Calculated properties

We ran MACE-MPA-0 (machine-learned potential) on Sc<sub>4</sub>PdNi<sub>3</sub> intermetallic (R-3m) (-3% biaxial strain in the (0001) plane) and found that its cell volume per atom is 16.1 A^3/atom. When platinum tin antimonide (Pt<sub>3</sub>SnSb<sub>2</sub>) (Cmcm) is calculated with SOGGA11, the cell volume per atom is 20.6 A^3/atom.